First-principles data

crystal & system & theory & remark & result \\
\hline
bare Co(0001) & reaction C4H10O3P* + H2O → BuPO3H2 + OH* at a full inhibitor layer of butylphosphonic acid (bound by BuPO3H2 → PC4H10O3* + ½ H2; 5.4 per nm²), 1.47 nm² cell & optB88-vdW//r²SCAN+rVV10 & r2SCAN+rVV10 missed its lab check on layers' densities and losses; a lower path may exist; a structure isn't fully relaxed & E$_{TS}$ − E$_{IS}$, with the adsorbed state as initial state (IS) 0.93 eV; transition-state energy relative to the separated reactants 0.93 eV \\
clean tungsten (110) surface & reaction [C4H9S]* + AlMe2(OiPr) → Me* + [C4H9S]AlMe(OiPr) (AlMe2(OiPr) = isopropoxodimethylaluminium) at a full inhibitor layer of butanethiol (bound by BuSH → C4H9S* + ½ H2; 6.1 per nm²), 10 Pa gas pressure, 1.48 nm² cell & transition-state theory on rev-vdW-DF2//r²SCAN+rVV10 & not checked against measurements; an inhibitor lifts off the surface, over an unknown barrier; from a constrained structure, not a true saddle; the final products' energy is unknown; with estimated vibrations & lg(r$_{net}$ / s⁻¹) per site, competing pathways excluded, T = 150 °C -42.4; lg(r$_{net}$ / s⁻¹) per site, competing pathways excluded, T = 250 °C -34.8; lg(r$_{net}$ / s⁻¹) per site, competing pathways excluded, T = 350 °C -29.7 \\